Calculated properties

SiH₃Cl* → SiH₂Cl* + H* on the Si-terminated NiSi₂(111) surface with 7.8 CO/nm² preadsorbed, cell cross-section 1.15 nm^2
functional: optB88-vdW//rev-vdW-DF2
remark: the same calculation in rev-vdW-DF2 missed its lab check on clean surfaces' barriers; the surface itself rearranges; the layer rearranges into a lower form than its reference; an adsorbed state may be short-lived; the layer has a lower arrangement that the search missed; counts from the reactant's rearranged layer; the layer is metastable
intrinsic activation energy of the surface step, from the adsorbed reactant: 1.10 eV

amorphous form of Ga₂O₃, O atom (bonded to 3 Ga; 2.43 Å from the defect) at an O vacancy holding two H (charge +2; as one H on metal and a hydroxyl; the missing O was bonded to 3 Ga; nearest metals Ga at 1.9 Å, Ga at 2.3 Å, Ga at 2.5 Å, Ga at 2.7 Å and Ga at 2.9 Å)
functional: LAK on r2SCAN geometries
remark: such values missed their lab check; a learned potential made the glass
¹⁷O quadrupole coupling constant (C_Q): 4.70 MHz

pre-reaction complex of the gas-phase oxidative addition NiCl₂ + HI → NiHCl₂I, spin triplet
functional: ωB97X-D3(BJ)
S − ΣS(free reactants) at 298 K, 1 bar: -105.1 J/(mol K)
Hirshfeld group charge Q of the atoms originating from the first reactant: -0.29 e
integrated spin density on the atoms of reactant 1: 1.90

N on O's site near the interface of amorphous Al2O3 on amorphous InGaZn4O7, 2.2 Å into the amorphous InGaZn4O7 from interface 1, at a site bonded to 4 Zn, Fermi level at the VBM of amorphous InGaZn4O7, against N2 molecules and O2 molecules
functional: r2SCAN meta-GGA
remark: one site in one model; includes a wider rearrangement of the stack; not converged with the cell's size; not checked against measurements
formation energy, charge state +3: 3.47 eV
formation energy, charge state +2: 3.83 eV

yttrium and phosphorus co-doped HfO₂, monoclinic P21/c polymorph, 6.25% and 6.25% of cation sites respectively, fully relaxed Hf₂₈Y₂P₂O₆₄ supercell, one special quasi-random structure
functional: HSE06 hybrid DFT
remark: not checked against measurements
mean electronic dielectric constant: 4.10

amorphous In-Ga-O with In:Ga = 1:2, O atom (bonded to 3 In and 1 Ga at 2.07 to 2.25 Å), defect-free, melt-quenched sample 3
functional: HSE06 on r2SCAN geometries
remark: such values missed their lab check; a learned potential made the glass
¹⁷O quadrupole coupling constant (C_Q): 2.22 MHz

polar o-ZrO₂ with 6.25% of the cations replaced by Ba and 3.12% of the O sites left vacant as compensation, coherent with the (111) plane of the polar phase at -2% biaxial strain, in its own most stable orientation, one SQS supercell (Zr₃₀Ba₂O₆₂)
functional: r2SCAN+rVV10
effective coordination number of barium: 6.8
average bond length of Ba: 2.596 Å
effective coordination number of zirconium: 6.5
average bond length of Zr: 2.126 Å
effective coordination number of oxygen: 3.2
average bond length of O: 2.127 Å

ZnInGaO4 (space group R3m), Br on O's site, ordered model, (1 Ga + 3 Zn)-coordinated O site, charge +1, no free-carrier scattering, 1e20 defects/cm³
functional: HSE06 (partly with r2SCAN force constants) + T-matrix and Boltzmann transport
remark: the same calculation in r2SCAN missed its lab check on dopants that give free carriers; the defect's scattering is probably a little low; the real, disordered material conducts heat much less well
average phonon-defect relaxation rate 1/τ at 0.5 THz, force-constant change only: 0.0052 ns⁻¹
average phonon-defect relaxation rate 1/τ at 1 THz, force-constant change only: 0.12 ns⁻¹
average phonon-defect relaxation rate 1/τ at 1.5 THz, force-constant change only: 1.3 ns⁻¹
average phonon-defect relaxation rate 1/τ at 2 THz, force-constant change only: 13 ns⁻¹
average phonon-defect relaxation rate 1/τ at 3 THz, force-constant change only: 57 ns⁻¹
average phonon-defect relaxation rate 1/τ at 4 THz, force-constant change only: 64 ns⁻¹

cobalt monosilicide (space group No. 198), S diffusing interstitially
functional: r2SCAN+rVV10 + harmonic transition-state theory on rescaled r2SCAN geometries and vibrations
remark: not checked against measurements; the small cell strains the interstitial, raising its energy; the small cell strains the saddle, raising its energy; most of the impurity would be trapped at vacancies, so a measured diffusivity would be lower
common logarithm of the diffusion constant in m² s⁻¹ at 100 °C: -13.1
common logarithm of the diffusion constant in m² s⁻¹ at 400 °C: -10.7
common logarithm of the diffusion constant in m² s⁻¹ at 800 °C: -9.6
diffusion Ea (local Arrhenius slope, 400 °C): 0.39 eV
log10 D0 (D0 in m²/s, T = 400 °C): -7.8

gaseous InMe2(OtBu), name: (tert-butoxo)dimethylindium
functional: binary-encounter-Bethe (BEB) theory on G0W0 levels//ωB97X-D3(BJ)
remark: not checked against measurements
electron-impact ionisation rate coefficient for Maxwellian electrons at kT = 2 eV: 6e-16 m³/s
electron-impact ionisation rate coefficient for Maxwellian electrons at kT = 3 eV: 4.9e-15 m³/s
electron-impact ionisation rate coefficient for Maxwellian electrons at kT = 5 eV: 3.2e-14 m³/s
electron-impact ionisation rate coefficient for Maxwellian electrons at kT = 10 eV: 1.7e-13 m³/s

molybdenum (space group No. 229), cleavage through a sheet of Te on Mo sites in the (100) plane, 1 Te per 4 primitive in-plane unit cells (planar density 2.52 × 10¹⁴ cm⁻²), electrically neutral cell, fracture plane between layers initially 1.58 Å apart
functional: r2SCAN meta-GGA
remark: not checked against measurements; r2SCAN probably overstates the clean faces' magnetism
relaxed cleavage energy (sum over both faces): 5.34 J m⁻²

polar o-Hf₀.₇₅Zr₀.₂₅O₂ with 3.12% of the cations replaced by Ba and 1.56% of the O sites left vacant as compensation, no applied stress, one quasirandom Hf₂₃Zr₈BaO₆₃ supercell, single-domain homogeneous reversal, Pbcm-mediated, O crossing from one side of the cation planes to the other
functional: r2SCAN+rVV10
remark: this method missed its lab check; real films switch at far lower fields
forward intrinsic coercive field (maximum-slope estimate from the switching path): 17.9 MV/cm
Ec,int from the path's maximum slope, backward direction: 17.0 MV/cm

c-elemental silicon, Bi_{Si}-Au_{Si} associate, charge +1, spin 3/2, about C3v symmetry, nucleus: Si with 4 Si at 2.35 to 2.36 Å, 5.92 Å from the atom with the most spin, mean of 6 alike
functional: PBEsol on HSE06 geometries
remark: the ground state is unsure; not a gapped ground state in this method; the isotropic part lacks core polarization
isotropic hyperfine constant a(²⁹Si): -5.37 MHz
A_dip(²⁹Si) (A∥ = A_iso + 2A_dip): -1.35 MHz

non-crystalline In–Ga–Zn oxide with [In]:[Ga]:[Zn] = 3:1:1, O atom (bonded to 2 In, 1 Ga and 1 Zn; 3.78 Å from the defect) at an O vacancy with one H 2.8 Å away (charge -1; as H on metal; the missing O was bonded to 3 In; the metals nearest to the vacant site are In at 1.6 Å, In at 1.8 Å, In at 2.3 Å, In at 3.2 Å and Ga at 3.6 Å)
functional: r2SCAN meta-GGA
remark: not checked against measurements; a learned potential made the glass; it may ionize in a larger cell; metals trap two of the electrons, and in HSE06 such forms are almost never as stable as charge +1; without the cell's charged background, about 0.2 eV higher per unit of positive charge; with the core hole its sign may differ
ΔEB(O 1s, initial state) with respect to the pristine-film O average: 0.62 eV
ΔEB(O 1s, initial state) with respect to the same site in the defect-free cell: -0.02 eV

polar orthorhombic (Pca21) Hf0.5Zr0.5O2 with Ba on 3.12% of the cation sites and compensating vacancies on 1.56% of the O sites, clamped to the polar phase's (001) plane at +2% biaxial strain, in its own lowest orientation, one quasi-random Zr16Hf15BaO63 cell
functional: r2SCAN+rVV10
effective coordination number of barium: 6.9
average bond length of Ba: 2.609 Å
effective coordination number of hafnium: 6.5
average bond length of Hf: 2.134 Å
effective coordination number of zirconium: 6.5
average bond length of Zr: 2.149 Å

an O vacancy near the interface of amorphous Al2O3 on monolayer WSe2, 3.8 Å into the amorphous Al2O3 from interface 2, at a site bonded to 3 Al
functional: r2SCAN+rVV10
remark: one site in one model; a nearby site is lower; a lower state of another sort isn't counted; not converged with the cell's size; a lower structure may be missing; the same calculation in HSE06 missed its lab check
effective electron correlation energy, U_eff, of the defect in charge state +1: -0.72 eV